## CaO2H2 (space group Pnma)
GGA-PBE results
formation energy from the elements: -1.9 eV per atom
measured: CaO2H2 (portlandite, P-3m1): formation enthalpy -986.09 kJ/mol, or -2.044 eV/atom (298 K)

## Co(IO₃)₃ (space group P6₃)
r²SCAN+rVV10 results
volumetric mass density: 5.54 g cm⁻³
decomposition energy (negative if stable): -19 meV/atom
cohesive energy: 3.21 eV per atom

## K2IrAt6 (space group P4/mnc)
r²SCAN+rVV10 results
formation energy from the elements: -0.6 eV per atom

## CdPt₃O₆ (space group Cmmm)
HSE results
calculated direct band gap: 1.25 eV

## CaGeSe2 (space group R-3m)
r²SCAN results
cell volume per atom: 25 A^3/atom

## cubic perovskite KCoF₃, start: HSE06
spin-polarised G0W0 from HSE06 (with PBEsol+U's spin-orbit coupling added) results
SOC-corrected G₀W₀ bandgap (HSE06 starting point): 7.61 eV
conduction band edge spin splitting (HSE06+G0W0 with SOC): 0.00 eV
separation between the CBM and the lowest empty d state in spin-orbit-corrected one-shot GW starting from HSE06: 0.42 eV

## Ba3Tm4O9 (space group R3)
GGA-PBEsol results
formation energy from the elements: -3.3 eV per atom

## MnCoPtGe (space group F4̄3m)
r²SCAN results
volumetric mass density: 11.53 g cm⁻³
cohesive energy: 4.74 eV per atom
density of states at the Fermi level: 0.199 per eV per atom

## Ga₂Zr₄TiN₃ (space group R3m)
GGA-PBE results
cell volume per atom: 15 A^3/atom

## spinel NiFe₂O₄
r²SCAN+U results
maximum local magnetic moment: 4.00 Bohr magnetons
magnetisation μ_0M: 1.24 T
E(lowest non-FM order) − E(FM): -59 meV per magnetic atom
measured: ordered moment 4.73 μB (for Fe, octahedral site, neutron diffraction), saturation magnetisation 0.34 T (spinel, 293 K)

## Ba₂Sc₂S₅ (space group Ima2)
r²SCAN+rVV10 results
cell volume per atom: 27 A^3/atom

## half-Heusler MgPdSb
r²SCAN results
volumetric mass density: 6.72 g cm⁻³
cohesive energy: 3.45 eV per atom
density of states at the Fermi level: 0.40 per eV per atom

## CuCrCl₃ (space group R3̄c)
GGA-PBE results
cell volume per atom: 21 A^3/atom

## NaLiS (space group Pnma)
HSE results
calculated bandgap: 4.4 eV

## Na2H(OH) (space group Pma2)
GGA-PBE results
B_0: 17 GPa

## Eu2PI2 (space group P-3m1)
GGA-PBE results
volumetric mass density: 5.19 g cm⁻³
decomposition energy (negative if stable): 4 meV/atom
cohesive energy: 3.46 eV per atom
density of states at the Fermi level: 1.43 per eV per atom